At the r²SCAN with HSE06 band edges + a hydrogenic model with r²SCAN's band mass level, K replacing Pb in macedonite (lead titanate) (remark: the host's gap is unsure; this method missed its lab check) shows a transition level above valence band (0/-1) of 0.01 eV and a transition level below conduction band (0/-1) of 3.05 eV.
At the r²SCAN on HSE06 geometries level, Rh replacing Zr in monoclinic zirconia in P2_1/c, #14 (charge +2, spin 3/2, about C1 symmetry, nucleus: Zr with 7 O at 2.03 to 2.29 Å, 3.8 Å from the atom with the most spin) (remark: a lower, rearranged state exists) shows a net spin on the atom (in its Voronoi cell) of -0.013 electrons.
According to r²SCAN on HSE06 geometries, H at an interstitial site neighboring Ca replacing Al in wurtzite aluminum nitride in P6_3mc, #186 (charge -1, spin 1/2, about Cs symmetry, nucleus: N with 3 Al at 1.82 to 1.85 Å and 1 Ca at 2.21 Å, 2.13 Å from the atom with the most spin, mean of 2 alike) (remark: this charge is never the stable one) has a quadrupole coupling eQVzz/h of ¹⁴N of -1.19 MHz and a net spin on the atom (in its Voronoi cell) of 0.117 electrons.
At the DFT-r2SCAN level, O on Se's site next to a vacancy of Se in 2H-WSe2 in P63/mmc (2H polytype, at the measured lattice, charge 0, C3v symmetry, atom: the defect's O, with 3 W as neighbours) shows an on-site force constant (stiffest axis, with all other atoms held) of 17.9 eV/Å², an on-site force constant (middle axis, with all other atoms held) of 13.7 eV/Å² and an on-site force constant (softest axis, with all other atoms held) of 13.7 eV/Å².
At the DFT-HSE06 level, B replacing Te in ZnTe (zinc telluride) in F-43m, #216 (remark: spin-orbit coupling matters here, and is left out) shows a transition level above valence band (0/-1) of 0.66 eV and a transition level below conduction band (0/-1) of 1.66 eV.
According to HSE06 on r²SCAN geometries, GaN:Hf (P63mc, [Hf] = 1.2×10²¹ cm⁻³, 2.78% of Ga sites) (periodically repeated neutral dopants, lattice constants fixed at the undoped r2SCAN values, no SOC) (remark: this method missed its lab check) has a rise of the absorption edge (undoped host with as many electrons in rigid bands) of 1.528 eV, an optical effective mass (undoped host with as many electrons in rigid bands) of 0.446 m_e and a unscreened plasma energy (undoped host with as many electrons in rigid bands) of 1.94 eV.
At the DD-RSH-CAM level, Si replacing S in Ge4SeS3 in P-1, #2 (ordered alloy, Wyckoff position 2i, coordinated by 3 Ge at an average distance of 2.44 Å) (remark: this charge state isn't settled) shows a distance from the Si atom to its nearest neighbour, Ge (charge 0) of 2.45 Å, a displacement of the Si atom from the lattice site (charge 0) of 0.65 Å, a distance from the Si atom to its nearest neighbour, Ge (charge -2) of 2.46 Å and a displacement of the Si atom from the lattice site (charge -2) of 0.11 Å.
According to r²SCAN (VASP), Sc substituting for Ag at the (111) coherent twin boundary in Ag (silver) in Fm-3m, #225 (remark: this method missed its lab check; no larger than its uncertainty) has a change in the fault energy per 1% of sites (estimated for a dilute random solution) of -0.1 mJ/m².
According to RPBE-D3//r²SCAN+rVV10, adsorbed XeF2 on a bare monoclinic HfO2 (001) surface (molecular adsorption, coverage 0.95 nm⁻²) (remark: not checked against measurements; the surface is metastable, as it has a lower form; at best metastable, as a reacted form is lower in r2SCAN+rVV10) has an adsorption energy (negative if bound) of -0.60 eV.
According to rev-vdW-DF2, the reaction Hf(N(CH3)2)3(Cp)* → Hf(cyclo[CCHCHCHCH])(N(CH3)2)3* + H* on Hf/N-terminated HfN(100) (remark: this method missed its lab check) has an activation barrier from the adsorbed reactant of 0.80 eV and an energy of the transition state relative to the gas-phase reactant of -1.54 eV.
At the r²SCAN+rVV10 level, the band of the rock of SbH2 bonded to Si (one mode per cell) at the reacting site after the step SbH3(g) → SbH2* + H* (at two bonded surface atoms (bare Si and bare Si)) on otherwise H-terminated Si(110) (cell area 1.3 nm²) (remark: not checked against measurements; the product may have lower forms) shows an infrared intensity (per cell, field normal to the surface) of 1.0 km/mol.
According to HSE06 ΔSCF on r²SCAN geometries, an O atom (neighbours Ga at 1.84 Å (which has 4 O), Ga at 1.95 Å (5 O), Ga at 2.06 Å (5 O); 3.13 Å from the defect) at an O vacancy (charge 0; the missing O was bonded to 1 In, 1 Ga and 1 Zn; nearest metals Ga at 1.5 Å, In at 1.6 Å, Zn at 2.2 Å, Ga at 3.3 Å and Ga at 3.6 Å) in amorphous oxide with a metal composition of In:Ga:Zn = 1:4:1 (remark: not checked against measurements; a learned potential made the glass) has a core-level O 1s binding-energy shift (relative to its element's mean in the defect-free film) of 0.21 eV.
According to DFT-r2SCAN, Pd replacing In in wurtzite indium nitride in P6_3mc, #186 (remark: the spin is unsure) has a unpaired electrons (charge +1) of 2, a unpaired electrons (charge 0) of 3, a local moment on the Pd atom (charge +1, in its PAW sphere) of 0.85 μB and a local moment on the Pd atom (charge 0, in its PAW sphere) of 1.34 μB.
At the ωB97X-D3(BJ) level, the reactant complex of the gas-phase protolysis NbH3Cp2 + HCOOH → NbH3(HCOO)Cp + CpH (singlet spin state) shows a Nb-C distance (bond that the reaction breaks) of 2.37 Å, a Nb-C Mayer bond order (bond that the reaction breaks) of 2.08, a H-O distance (bond that the reaction breaks) of 1.00 Å, a H-O Mayer bond order (bond that the reaction breaks) of 0.86, a Nb-O distance (bond that the reaction forms) of 3.95 Å and a Nb-O Mayer bond order (bond that the reaction forms) of 0.00.
According to optB88-vdW//rev-vdW-DF2, CH3CH2OH(ad) → CH3CHOH(ad) + H(ad) on Cp/Ru(0001) (Cp precoverage 1.9 × 10¹⁴ cm⁻²) (surface cell area 1.59 nm²) (remark: the same calculation in rev-vdW-DF2 missed its lab check on clean surfaces' barriers; the clean surface's cell may differ in width) has an energy of the transition state less that on the clean surface, both relative to the gas of 0.21 eV.
At the DFT-HSE06 level, Br at an interstitial site in c-boron nitride (lowest-energy state along the hop path) (remark: not checked against measurements) shows a relaxation volume (charge +1, Fermi level at the valence band top) of 23.1 Å³ and a relaxation volume (charge +1, Fermi level at the conduction band bottom) of 23.6 Å³.
At the DFT-r2SCAN level, the (110) surface plane of CdSe (cadmium selenide) in F-43m, #216 (19.5 Å slab model cleaved across an interlayer gap of 2.17 Å, relaxed with (1×1) periodicity, each face ending in Cd and Se, Cd atom 2.23 Å deeper than the atom nearest the vacuum) shows an outward displacement from the bulk site of 0.12 Å, a lateral displacement from the bulk site of 0.00 Å, a Bader charge of 0.78 e and a shortest Cd-Se distance of 2.631 Å.
According to HSE06 + a hydrogenic model with r²SCAN's band mass, Ag on Pb's site in galena (PbS) in Fm-3m (remark: spin-orbit coupling matters here, and is left out; less sure for a partly filled d or f shell; this method missed its lab check) has a transition level above valence band (0/-1) of 0.00 eV and a transition level below conduction band (0/-1) of 0.80 eV.
According to r²SCAN+rVV10//rev-vdW-DF2, the reaction MoI4* + SiI3* → MoI3* + SiI4* on Si-terminated hexagonal MoSi2(10-11) (remark: this method puts whole depositions too far uphill; the surface itself rearranges; an adsorbate has partly split) has a reaction energy (each species adsorbed separately) of 1.23 eV.
According to r²SCAN+rVV10, TaCl5 on fluorinated rutile TiO2(110) (5.2 terminal F and 5.2 bridging F per nm²) (molecular adsorption, coverage 0.87 nm⁻²) (remark: the surface is metastable, as it has a lower form) has a shortest bond from adsorbate Ta to surface F of 2.27 Å and a largest change in Ta-Cl bond length on adsorption of 0.061 Å.
At the binary-encounter-Bethe (BEB) theory on Hartree-Fock orbitals with an ωB97M-V threshold level, gaseous InH3(py) (name: trihydrido(pyridine)indium) (remark: this method missed its lab check) shows a peak total electron-impact ionization cross section of 16.8 Å².
At the r²SCAN ΔSCF on r²SCAN+rVV10 geometries level, a C atom (in C6H16NSi; bonded to 3 H and C; one of 4 alike) of reacted SiH3(NiPr2) (split into C6H16NSi (on Cu and O) and H (on Cu)) on bare Cu2O(111) (coverage 0.81 per nm²) (remark: its lab check passed, but had no case like this; another termination may be more stable; the surface is metastable, as it has a lower form; includes a rearrangement of the slab; other products may be lower) shows a core-level C 1s binding energy (from the vacuum level of the adsorbate-free surface, calibrated to one measured line) of 290.09 eV.
According to DFT-HSE06, Sn on C's site in Si2CN4 in Aea2 has a zero phonon line (electron capture at charge 0) of 3.03 eV, a relaxation energy (electron capture at charge 0) of 1.52 eV, a mean phonon energy (electron capture at charge 0) of 61 meV, a lower bound on the Huang Rhys factor (electron capture at charge 0) of 25.0, a classical barrier to nonradiative capture (electron capture at charge 0) of 0.37 eV and an emission peak if radiative (electron capture at charge 0) of 1.51 eV.
At the r²SCAN+rVV10 level, a Si atom (bonded to H, and to 2 Si and 2 Ti of the surface) of intact adsorbed SiH3 on pristine C54 TiSi2(001) (adsorption density 0.64 nm⁻²) (remark: the thin slab distorts; the surface is metastable, as it has a lower form) shows a bond length Si-H of 1.48 Å, a bond length Si-Si (to the surface) of 2.33 Å, a bond length Si-Ti (to the surface) of 2.89 Å and a height above the adsorbate-free surface's top heavy atom of 1.6 Å.